Within r2SCAN+rVV10, orthorhombic Cs2Cd3Te4 (Ibam) is found to have a reaction energy for release of solid Cd of 1.04 eV per Cd atom.